| Crystal | Space group | Case | Method | Remark | Result |
|---|---|---|---|---|---|
| zircon-type ZrSiO4 | - | nitrogen dopant on an oxygen site neighboring a nitrogen dopant on an oxygen site (N_O–N_O), charge state 0 | DFT (r2SCAN) | such values missed their lab check | initial-state chemical shift of the oxygen 1s binding energy for one atom 2.9 Å from the centre of the defect, referenced to the perfect lattice -0.08 eV; initial-state chemical shift of the oxygen 1s binding energy for one atom 3.2 Å from the centre of the defect, referenced to the perfect lattice -0.16 eV; initial-state chemical shift of the oxygen 1s binding energy for one atom 3.3 Å from the centre of the defect, referenced to the perfect lattice -0.13 eV; average change in oxygen 1s binding energy from its perfect-crystal value for 2 atoms 3.4 Å from the defect center (initial-state approximation) 0.18 eV; initial-state chemical shift of the oxygen 1s binding energy for one atom 3.5 Å from the centre of the defect, referenced to the perfect lattice -0.03 eV; initial-state chemical shift of the oxygen 1s binding energy for one atom 5.5 Å from the centre of the defect, referenced to the perfect lattice 0.24 eV |
| gas-phase dissociative electron attachment e⁻ + PGMEA → CH3OCH2CH(O)CH3 + CH3CO⁻ | - | parent molecule: 1-methoxy-2-propyl acetate | CCSD(T)//ωB97X-D3(BJ) | not checked against measurements | thermochemical threshold at 0 K 3.88 eV |
| Y/F co-doped Hf0.5Zr0.5O2 (antipolar o-phase, Pbca, 12.5% Y on cation sites, 6.25% F on anion sites) | - | unstressed, disorder represented by a single Hf14Zr14Y4O60F4 quasirandom cell | HSE06 on r²SCAN+rVV10 geometries | not checked against measurements | calculated bandgap energy (counting any defect levels) 5.67 eV |
| rutile germania | P42/mnm | oxygen vacancy defect neighboring a nitrogen dopant on an oxygen site (Vac_O–N_O), +4 charge state, slightly distorted from Cs to C1 symmetry | HSE06 at r²SCAN's lattice | - | nitrogen–oxygen bond distance in the defect center 1.296 angstrom |
| wurtzite gallium nitride | P63mc | magnesium dopant on a gallium site neighboring a magnesium dopant on a gallium site (Mg_Ga–Mg_Ga), charge -1, spin 1/2, about Cs symmetry, nucleus: Mg with 4 N at 2.01 to 2.10 Å, part of the defect, 2.1 Å from the atom with the most spin | PBEsol on HSE06 geometries | the isotropic part lacks core polarization | ²⁵Mg Fermi contact term a_iso 2.66 MHz; ²⁵Mg axial hyperfine parameter b (A∥ = a + 2b) -0.82 MHz |
| gaseous Co(iPr-amd) | - | name: (N,N'-diisopropylacetamidinato)cobalt | G0W0@ωB97X-D3(BJ)//ωB97X-D3(BJ) | not checked against measurements | BE of occupied level 31 (levels counted from the highest, degeneracies grouped) 23.0 eV; BE of occupied level 32 (levels counted from the highest, degeneracies grouped) 23.1 eV; BE of occupied level 33 (levels counted from the highest, degeneracies grouped) 24.6 eV; BE of occupied level 34 (levels counted from the highest, degeneracies grouped) 26.3 eV; BE of occupied level 35 (levels counted from the highest, degeneracies grouped) 26.3 eV; BE of occupied level 36 (levels counted from the highest, degeneracies grouped) 28.3 eV |
| orthorhombic HfO2 (hafnia) | Pca21 | fluorine dopant on an oxygen site neighboring a carbon dopant on an oxygen site (F_O–C_O), charge +1, at a 3-fold site of O, C1 symmetry, local vibrational mode: the only one, an asymmetric Hf-C-Hf stretch | DFT (r2SCAN) | its lab check passed, but had no case like this; the structure may be metastable in r2SCAN; may lie within the host's longitudinal optical band | harmonic vibrational wavenumber 826 cm-1; ω_harm (96-site cell, 1 k-point) 830 cm-1; ω_harm (¹²C → ¹³C at the defect's C) 801 cm-1 |
| rutile magnesium fluoride | P42/mnm | lead dopant on a magnesium site (Pb_Mg) | r²SCAN with HSE06 band edges | - | maximum stable charge state 2 e; minimum stable charge state -1 e |
| bare In0.5Ga0.5As(110) | - | F atom (bonded to Ga of the surface) of reacted XeF2 (split into Xe (with no bond to the surface), F (on Ga) and F (on As)), coverage 0.69 per nm² | r²SCAN on r²SCAN+rVV10 geometries | the alloy is an ordered stand-in; other products may be lower | Bader charge on F in the ground state -0.74 e; net Bader charge of the core-ionized fluorine atom, core-hole charge included 0.00 e; adsorbate's uptake of Bader electrons in response to core ionisation (overstates the charge transfer) 0.24 |
| cubic GaAs (gallium arsenide) | F-43m | selenium replacing arsenic at the gallium core of the Lomer edge dislocation, Burgers vector 1/2⟨110⟩, line along ⟨110⟩, glide plane (001), core structure: 5/7 ring, one defect per 16.0 Å of line | DFT (r2SCAN) | this method missed its lab check in Si; the clean dislocation would itself be charged; includes the potential of a charged line, which depends on the cell; the crystal between the cell's cores is strongly sheared | binding energy to the dislocation in charge state +1 (positive = attractive) 0.83 eV |
| cristobalite-like germanium diselenide | I-42d | copper dopant on a germanium site (Cu_Ge) | DD-RSH-CAM | - | shortest Cu–Se bond length, q = +3 2.47 angstrom; distance of the Cu atom from the lattice site, charge +3 2.46 angstrom; shortest Cu–Se bond length, q = +2 2.39 angstrom; distance of the Cu atom from the lattice site, charge +2 1.90 angstrom; shortest Cu–Se bond length, q = 0 2.31 angstrom; distance of the Cu atom from the lattice site, charge 0 1.12 angstrom |
| substitutional carbon on the oxygen site with additional hydrogen in the vicinity of the amorphous Al2O3/bixbyite In2O3(001) interface | - | located in bixbyite-type In2O3 at a distance of 6.2 Å from interface 1 | TASK | one site in one model; shallow levels aren't counted; the passivant doesn't stay bonded at the defect; includes a wider rearrangement of the stack; its depth differs with its charge | lowest-energy charge state when the Fermi level lies at the valence band edge of bixbyite In2O3 7 e; charge state of lowest formation energy with E_F at the CBM of In2O3 in the bixbyite structure -1 e |
| amorphous oxide with a metal composition of In:Ga:Zn = 1:3:6 | - | Ga atom (with a share of the trapped electrons; neighbours O at 1.86, 1.87 and 1.94 Å; nearest metal Ga at 2.47 Å; 3.95 Å from the defect) at interstitial H (charge -1; as a hydroxyl; nearest metals Zn at 2.4 Å, In at 2.6 Å, Ga at 2.6 Å, Ga at 2.6 Å and Zn at 2.7 Å) | DFT (r2SCAN) | a learned potential made the glass; metals trap two of the electrons, and in HSE06 such forms are almost never as stable as charge +1 | change in atomic-sphere s occupancy Δn_s (same atom, with the defect minus without) 0.11 |
| bare CoSi2(111), ending in a Si-Co-Si trilayer | - | C atom (bonded to 3 H and N; one of 6 alike) of intact adsorbed ZrCp(NMe2)3, coverage 0.91 per nm² | r²SCAN+rVV10 | partly dissociated, with a bond stretched by over 18% | C-H bond length (min) 1.09 angstrom; max. C-H bond distance 1.10 angstrom |
| gaseous GeF4(OMe2) | - | name: (dimethyl ether)tetrafluorogermanium | G0W0@ωB97X-D3(BJ)//ωB97X-D3(BJ) | - | BE of occupied level 13 (levels counted from the highest, degeneracies grouped) 18.4 eV |
| α-quartz SiO2 | P3221 | interstitial B, net spin 0 μB at charge -1 and 1 μB at charge -2, in a metastable form at charge -2 | HISS | such barriers missed their lab check, and real ones can be far lower | ΔE_b for electron capture, q = -1 (classical, from potential energy curves along the configuration coordinate) 0.11 eV; E_b (Marcus), electron capture, q = -1 0.10 eV |
| polar Pca2₁ Hf0.5Zr0.5O2 with cation-site fractions of 9.38% Sc and 9.38% P | - | unstressed, disorder represented by a single Hf13Zr13Sc3P3O64 quasirandom cell | DFT (LDA) | not checked against measurements | ε_∞ (mean) 5.09 |
| ordered Hf0.5Zr0.5O2 | Pc | antimony dopant on a hafnium site (Sb_Hf), total magnetization (μB): 1 for q = -2, 0 for q = -3, metastable minimum for q = -2 | HISS | one charge is never the lowest (negative U); the same atoms are lower as another defect; this method missed its lab check | ε(2-/3-) − E_v 5.11 eV; E_c − ε(2-/3-) 1.39 eV |
| bixbyite In2O3 | Ia-3 | Cr migration by the interstitial mechanism, path: the lowest for long-range travel, charge +3 | DFT-PBEsol | depends on the cell's size; a rival form or path lies close; not checked against measurements | migration volume (positive if pressure raises the barrier) 6.5 Å3 |
| aqueous cleavage of the Si-Ge bond of SiH-Ge at a corner of a ten-atom cage cut from silicon and capped with H, as on a (111) face, with Si elsewhere (a cluster model of SiGe) by F⁻ | - | associative attack at 1 molar etchant, with 3 more water molecules included explicitly | B3LYP-D4/C-PCM | this method missed its lab check; ωB97M-V's barriers for Ge and SiGe are far above those from measured etch rates | G(top) − G(bottom) at 25 °C for the two points that set the ωB97M-V barrier 115.8 kJ mol⁻¹ |
| the reaction Si2Cl6* → SiCl2SiCl3* + Cl* on Si-terminated NbSi2(10-12) precovered with 5.2 Br per nm² | - | 1.53 nm² cell | RPBE//rev-vdW-DF2 | DFT didn't follow the whole path | transition-state energy relative to the gas-phase reactant 2.07 eV |
| H-terminated Ge(001)-(2×1) except at the reaction site | - | reaction GeH3SiH3(g) → GeH3* + SiH3* (dissociative adsorption) at the two atoms of one dimer (bare Ge and bare Ge), 2.56 nm² slab cell | r²SCAN+rVV10 | this method missed its lab check on barriers | E_a (relative to the adsorbed state) 0.50 eV; apparent activation energy (TS relative to the separated reactants) -0.04 eV; activation energy of the reverse reaction 2.09 eV; overall activation energy, largest rise from any state to a later one 0.50 eV |
| anatase TiO2 supercell of 12 formula units containing 4 P substituted for Ti and 1 Ti vacancy | - | most stable arrangement identified, P1 cell fully relaxed at 0 GPa | r²SCAN+rVV10 | not checked against measurements; the anatase cell is partly reconstructed | mean bond distance around Ti 1.916 angstrom; shortest Ti–X bond (X = any bonded atom) 1.755 angstrom; CN_eff(Ti) 5.2; maximum deviation of titanium from its ideal crystallographic position 0.98 angstrom; mean bond distance around P 1.534 angstrom; shortest P–X bond (X = any bonded atom) 1.495 angstrom |
| θ-TaN(0001) with Ta as the outermost layer, clean | - | etch step CH3F(g) → CH3 (on 3 Ta) + F (on 3 Ta) (CH3F breaking its C-F bond), lateral cell area of 0.89 nm² | rev-vdW-DF2//r²SCAN+rVV10 | not checked against measurements; a structure isn't fully relaxed; its electronic state is in doubt; the surface is metastable, as it has a lower form | activation energy E_a, referenced to the adsorbed state 0.54 eV; energy of the transition state relative to the isolated reactants 0.16 eV; activation energy of the reverse reaction 4.40 eV; overall energy barrier (largest energy rise from any state to any later state) 0.54 eV |